First-principles data

HgSr2H6 [#139] (same cell size and shape as Ba2HgH6) was studied in HSE, where its calculated band gap equals 0.8 eV.